Simulation summary

Compound, Symmetry, System, Theory, Result
CdMnAu2, No. 225, -, PBEsol+DMFT, largest persistent d-electron local moment in the paramagnet 3.756 Bohr magnetons; largest instantaneous d-shell magnetic moment 3.842 Bohr magnetons
CoNi5Cu4, No. 123, -2.4% uniaxial strain parallel to [100], PBEsol+DMFT, largest persistent d-electron local moment in the paramagnet 0.992 Bohr magnetons; largest instantaneous d-shell magnetic moment 1.644 Bohr magnetons; quasiparticle mass renormalisation 2.170
V3IrNi3Si5, No. 160, -, PBEsol+DMFT, largest persistent d-electron local moment in the paramagnet 0.683 Bohr magnetons; largest instantaneous d-shell magnetic moment 2.033 Bohr magnetons; quasiparticle mass renormalisation 1.522
L12 CrPt3, -, +1.5% (110) biaxial strain, PBEsol+DMFT, largest persistent d-electron local moment in the paramagnet 3.467 Bohr magnetons; largest instantaneous d-shell magnetic moment 3.724 Bohr magnetons
Nb2Co4Al3, No. 164, -, PBEsol+DMFT, largest persistent d-electron local moment in the paramagnet 0.616 Bohr magnetons; largest instantaneous d-shell magnetic moment 1.726 Bohr magnetons; quasiparticle mass renormalisation 1.862
NbSn2S2Se4, No. 12, -, PBEsol+DMFT, largest persistent d-electron local moment in the paramagnet 0.179 Bohr magnetons; largest instantaneous d-shell magnetic moment 1.684 Bohr magnetons; quasiparticle mass renormalisation 1.118
Zr2Ni4GaSb, No. 164, +1% uniaxial strain parallel to [1-100], PBEsol+DMFT, largest persistent d-electron local moment in the paramagnet 0.071 Bohr magnetons; largest instantaneous d-shell magnetic moment 1.030 Bohr magnetons; quasiparticle mass renormalisation 1.191
Re2IrNi3Ga2, P-4m2, -, PBEsol+DMFT, largest persistent d-electron local moment in the paramagnet 0.066 Bohr magnetons; largest instantaneous d-shell magnetic moment 1.046 Bohr magnetons; quasiparticle mass renormalisation 1.098
CuCr2IO6, No. 146, -, PBEsol+DMFT, largest persistent d-electron local moment in the paramagnet 2.901 Bohr magnetons; largest instantaneous d-shell magnetic moment 3.041 Bohr magnetons
W2FeB2, No. 127, +1% uniaxial strain parallel to [001], PBEsol+DMFT, largest persistent d-electron local moment in the paramagnet 1.359 Bohr magnetons; largest instantaneous d-shell magnetic moment 2.061 Bohr magnetons
PtCo3Ni, No. 160, +1.5% uniaxial strain parallel to [010], PBEsol+DMFT, largest persistent d-electron local moment in the paramagnet 1.073 Bohr magnetons; largest instantaneous d-shell magnetic moment 1.719 Bohr magnetons; quasiparticle mass renormalisation 2.562
MnCo3Ga2, No. 164, +2.4% uniaxial strain parallel to [1-100], PBEsol+DMFT, largest persistent d-electron local moment in the paramagnet 3.383 Bohr magnetons; largest instantaneous d-shell magnetic moment 3.575 Bohr magnetons